Simulation summary

formula  symmetry  case  theory  remark  result
CuIn2PS2  I-4m2  negative charge carriers (e⁻)  HSE06 + SOC  -  thermoelectric power (TEP) at 600 K with doping of 1e+18 per cubic centimetre -322 uV/K; thermoelectric power (TEP) at 600 K with doping of 1e+19 per cubic centimetre -147 uV/K; thermoelectric power (TEP) at 600 K with doping of 1e+20 per cubic centimetre -47 uV/K
MgC2S2O6F6  R-3  negative charge carriers (e⁻)  HSE06 + SOC  -  thermoelectric power (TEP) at 600 K with doping of 1e+18 per cubic centimetre -589 uV/K; thermoelectric power (TEP) at 600 K with doping of 1e+19 per cubic centimetre -392 uV/K; thermoelectric power (TEP) at 600 K with doping of 1e+20 per cubic centimetre -200 uV/K; thermoelectric power (TEP) at 600 K with doping of 1e+21 per cubic centimetre -60 uV/K
Bi12TiO20  I23  holes  HSE06 + SOC  -  thermoelectric power (TEP) at 600 K with doping of 1e+18 per cubic centimetre 710 uV/K; thermoelectric power (TEP) at 600 K with doping of 1e+19 per cubic centimetre 512 uV/K; thermoelectric power (TEP) at 600 K with doping of 1e+20 per cubic centimetre 316 uV/K; thermoelectric power (TEP) at 600 K with doping of 1e+21 per cubic centimetre 143 uV/K
Sr5SnSe6  C2/m  negative charge carriers (e⁻)  r2SCAN + SOC  -  thermoelectric power (TEP) at 600 K with doping of 1e+18 per cubic centimetre -585 uV/K; thermoelectric power (TEP) at 600 K with doping of 1e+19 per cubic centimetre -388 uV/K; thermoelectric power (TEP) at 600 K with doping of 1e+20 per cubic centimetre -198 uV/K; thermoelectric power (TEP) at 600 K with doping of 1e+21 per cubic centimetre -52 uV/K
Mg3Ta2O8  C2/c  positive charge carriers (holes)  HSE06 + SOC  -  thermoelectric power (TEP) at 600 K with doping of 1e+18 per cubic centimetre 804 uV/K; thermoelectric power (TEP) at 600 K with doping of 1e+19 per cubic centimetre 605 uV/K; thermoelectric power (TEP) at 600 K with doping of 1e+20 per cubic centimetre 407 uV/K; thermoelectric power (TEP) at 600 K with doping of 1e+21 per cubic centimetre 214 uV/K
SrCuSF  P4/nmm  positive charge carriers (holes)  HSE06 + SOC  -  thermoelectric power (TEP) at 600 K with doping of 1e+18 per cubic centimetre 710 uV/K; thermoelectric power (TEP) at 600 K with doping of 1e+19 per cubic centimetre 511 uV/K; thermoelectric power (TEP) at 600 K with doping of 1e+20 per cubic centimetre 313 uV/K; thermoelectric power (TEP) at 600 K with doping of 1e+21 per cubic centimetre 118 uV/K
Ta2CrB2  P4/mbm  negative charge carriers (e⁻)  r2SCAN + SOC  The undoped crystal's own electrons and holes change the coefficient by 10 μV/K or more up to 10²¹ per cm³ at 300 K, up to 10²¹ at 600 K and up to 10²¹ at 900 K, and the second set's often at heavier doping and lower temperature too. Those values, of which some even have their sign reversed, hang on the overlap, and on giving electrons and holes the same relaxation time. r2SCAN can close a real gap  thermoelectric power (TEP) at 600 K with doping of 1e+18 per cubic centimetre 5 uV/K; thermoelectric power (TEP) at 600 K with doping of 1e+19 per cubic centimetre 5 uV/K; thermoelectric power (TEP) at 600 K with doping of 1e+20 per cubic centimetre 4 uV/K; thermoelectric power (TEP) at 600 K with doping of 1e+21 per cubic centimetre -12 uV/K
laurionite-type Sr(OH)I  -  positive charge carriers (holes)  r2SCAN + SOC  -  thermoelectric power (TEP) at 600 K with doping of 1e+18 per cubic centimetre 738 uV/K; thermoelectric power (TEP) at 600 K with doping of 1e+19 per cubic centimetre 540 uV/K; thermoelectric power (TEP) at 600 K with doping of 1e+20 per cubic centimetre 343 uV/K; thermoelectric power (TEP) at 600 K with doping of 1e+21 per cubic centimetre 154 uV/K
Cd2SnSiAs4  I-42m  negative charge carriers (e⁻)  r2SCAN + SOC  The undoped crystal's own electrons and holes change the coefficient by 10 μV/K or more up to 10¹⁹ per cm³ at 300 K, up to 10¹⁹ at 600 K and up to 10²⁰ at 900 K, and the second set's often at heavier doping and lower temperature too. Those values hang on the gap, and on giving electrons and holes the same relaxation time. r2SCAN usually makes a gap too narrow  thermoelectric power (TEP) at 600 K with doping of 1e+18 per cubic centimetre -48 uV/K; thermoelectric power (TEP) at 600 K with doping of 1e+19 per cubic centimetre -74 uV/K; thermoelectric power (TEP) at 600 K with doping of 1e+20 per cubic centimetre -99 uV/K
Ba2Sb2O2Se3  C2/m  negative charge carriers (e⁻)  HSE06 + SOC  -  thermoelectric power (TEP) at 600 K with doping of 1e+18 per cubic centimetre -618 uV/K; thermoelectric power (TEP) at 600 K with doping of 1e+19 per cubic centimetre -420 uV/K; thermoelectric power (TEP) at 600 K with doping of 1e+20 per cubic centimetre -220 uV/K; thermoelectric power (TEP) at 600 K with doping of 1e+21 per cubic centimetre -26 uV/K
MgHg3Te4  P-43m  negative charge carriers (e⁻)  r2SCAN + SOC  The undoped crystal's own electrons and holes change the coefficient by 10 μV/K or more up to 10¹⁸ per cm³ at 600 K and up to 10¹⁸ at 900 K, and the second set's often at heavier doping and lower temperature too. Those values hang on the gap, and on giving electrons and holes the same relaxation time. r2SCAN usually makes a gap too narrow. HSE06 gives these bands a gap of 0.48 eV  thermoelectric power (TEP) at 600 K with doping of 1e+18 per cubic centimetre -137 uV/K; thermoelectric power (TEP) at 600 K with doping of 1e+19 per cubic centimetre -82 uV/K
In3AlAs4  P-43m  positive charge carriers (holes)  r2SCAN + SOC  The undoped crystal's own electrons and holes change the coefficient by 10 μV/K or more up to 10¹⁸ per cm³ at 900 K, and the second set's often at heavier doping and lower temperature too. Those values hang on the gap, and on giving electrons and holes the same relaxation time. r2SCAN usually makes a gap too narrow. HSE06 gives these bands a gap of 0.93 eV  thermoelectric power (TEP) at 600 K with doping of 1e+18 per cubic centimetre 597 uV/K; thermoelectric power (TEP) at 600 K with doping of 1e+19 per cubic centimetre 403 uV/K; thermoelectric power (TEP) at 600 K with doping of 1e+20 per cubic centimetre 218 uV/K; thermoelectric power (TEP) at 600 K with doping of 1e+21 per cubic centimetre 89 uV/K
Hg2BeTe3  Cmc21  negative charge carriers (e⁻)  r2SCAN + SOC  The undoped crystal's own electrons and holes change the coefficient by 10 μV/K or more up to 10¹⁸ per cm³ at 900 K, and the second set's often at heavier doping and lower temperature too. Those values hang on the gap, and on giving electrons and holes the same relaxation time. r2SCAN usually makes a gap too narrow. HSE06 gives these bands a gap of 0.93 eV  thermoelectric power (TEP) at 600 K with doping of 1e+18 per cubic centimetre -279 uV/K; thermoelectric power (TEP) at 600 K with doping of 1e+19 per cubic centimetre -142 uV/K; thermoelectric power (TEP) at 600 K with doping of 1e+20 per cubic centimetre -96 uV/K
HgZnSe2  P-4m2  positive charge carriers (holes)  HSE06 + SOC  -  thermoelectric power (TEP) at 600 K with doping of 1e+18 per cubic centimetre 557 uV/K; thermoelectric power (TEP) at 600 K with doping of 1e+19 per cubic centimetre 364 uV/K; thermoelectric power (TEP) at 600 K with doping of 1e+20 per cubic centimetre 198 uV/K; thermoelectric power (TEP) at 600 K with doping of 1e+21 per cubic centimetre 79 uV/K
TbAgPb  P63mc  positive charge carriers (holes)  r2SCAN + SOC  The undoped crystal's own electrons and holes change the coefficient by 10 μV/K or more up to 10²⁰ per cm³ at 300 K, up to 10²⁰ at 600 K and up to 10²¹ at 900 K, and the second set's often at heavier doping and lower temperature too. Those values, of which some even have their sign reversed, hang on the overlap, and on giving electrons and holes the same relaxation time. r2SCAN can close a real gap. In the DFT code and without spin-orbit coupling, HSE06 gives these bands no gap  thermoelectric power (TEP) at 600 K with doping of 1e+18 per cubic centimetre -28 uV/K; thermoelectric power (TEP) at 600 K with doping of 1e+19 per cubic centimetre -28 uV/K; thermoelectric power (TEP) at 600 K with doping of 1e+20 per cubic centimetre -26 uV/K; thermoelectric power (TEP) at 600 K with doping of 1e+21 per cubic centimetre 20 uV/K
BaWN3  C2/m  positive charge carriers (holes)  r2SCAN + SOC  The undoped crystal's own electrons and holes change the coefficient by 10 μV/K or more up to 10¹⁸ per cm³ at 900 K, and the second set's often at heavier doping and lower temperature too. Those values hang on the gap, and on giving electrons and holes the same relaxation time. r2SCAN usually makes a gap too narrow. HSE06 gives these bands a gap of 2.02 eV  thermoelectric power (TEP) at 600 K with doping of 1e+18 per cubic centimetre 779 uV/K; thermoelectric power (TEP) at 600 K with doping of 1e+19 per cubic centimetre 580 uV/K; thermoelectric power (TEP) at 600 K with doping of 1e+20 per cubic centimetre 383 uV/K; thermoelectric power (TEP) at 600 K with doping of 1e+21 per cubic centimetre 192 uV/K